{"compound": "HfN (hafnium(III) nitride)", "space_group": "#225", "system": "substitutional Pt on the N site (Pt_{N}), element-rich limits at μi = μi(pure element) or where a vacancy formation energy reaches zero, other compounds neglected", "method": "r2SCAN meta-GGA", "remark": "not checked against measurements", "heat of solution of bulk platinum at the Hf-rich limit [eV]": 2.83, "heat of solution of bulk platinum at the N-rich limit [eV]": 3.71}
{"compound": "atomic Li incorporated interstitially in silicon-rich a-SiN:H ([H] = 13 at.%)", "system": "charge state +1, EF at midgap, averaged over the lowest-energy site of each cell", "method": "r2SCAN meta-GGA", "remark": "not checked against measurements; the glass is a bond-switching model", "solution energy relative to bulk Li [eV]": -0.98, "E_sol (ref. free Li atom) [eV]": -2.55}
{"compound": "Ti2N", "space_group": "P42/mnm", "system": "C trapped at a vacancy of Ti, C next to 6 Ti and 1 N, including the vacancy's formation, C taken from diamond, removed Ti referred to the pure element", "method": "r²SCAN+rVV10 on rescaled r²SCAN geometries", "remark": "not checked against measurements", "dissolution energy neglecting zero-point vibrations [eV]": 3.24}
{"compound": "Ir (iridium)", "space_group": "#225", "system": "substitutional Li (Li_{Ir})", "method": "r2SCAN meta-GGA", "remark": "not checked against measurements", "solution energy of Li relative to bulk Li [eV]": -0.45}
{"compound": "organosilicate glass (SiCOH) with 25% of the bridging O atoms replaced by CH2 (Si32C16O48H32 supercell)", "system": "one He atom, most stable site in a single supercell, center 3.18 Å from the nearest unperturbed host atom, shortest guest–host distance d(He–O) = 3.17 Å", "method": "rev-vdW-DF2 on r²SCAN+rVV10 geometries", "remark": "not checked against measurements; the glass is a bond-switching model", "solution energy (relative to the free gas, negative if bound) [eV]": -0.04}
{"compound": "excess Ni atom in non-crystalline SiO2", "system": "charge state +2, EF at midgap, averaged over the lowest-energy site of each cell", "method": "PBEsol on r²SCAN geometries", "remark": "not checked against measurements; a learned potential made the glass", "solution energy relative to bulk Ni [eV]": 5.06, "E_sol (ref. free Ni atom) [eV]": -0.40}
{"compound": "Ag (metallic silver)", "space_group": "#225", "system": "one fluorine atom captured by a single vacancy, fluorine uptake from gaseous F2 at a site bordered by 12 Ag, counting the cost of creating the vacancy", "method": "RPBE on rescaled r²SCAN geometries", "remark": "not checked against measurements; it has a very soft mode at the vacancy, so its vibrations are rough", "zero-point-corrected dissolution energy (zero-point term from r²SCAN) [eV]": -1.37}
{"compound": "Ta2N (tantalum heminitride)", "space_group": "#162", "system": "substitutional Si on the N site (Si_{N}), lowest-energy inequivalent site", "method": "optB86b-vdW on r²SCAN geometries", "remark": "not checked against measurements", "E_sol(Si) vs. bulk Si and N2 [eV]": 5.25}